At the PET-MAD-S 1.6 (machine-learned potential) level, HfTiO4 (P21/c) (ε_[100] = -2%, uniaxial) shows an E_strained − E_unstrained of 2.723 meV atom⁻¹ and a uniaxial stress σ (positive in tension) of -3.768 GPa.
At the PBE+D3(BJ) level, In3GaSe3S (P3m1) (sheared by +2.25% between the [1-100] and [0001] axes) shows a computed direct gap Eg,dir of 0.405 eV.
According to SevenNet-0 (machine-learned potential), WTaCN (Pm) (biaxial ε∥ = +1.5%, (001) plane) has an average volume per atom of 11.2 A^3/atom.
At the GGA-PBEsol level, HfNbTi2Si4 (Pmmm) (biaxial ε∥ = -1.6%, (100) plane) shows an average volume per atom of 15.0 A^3/atom.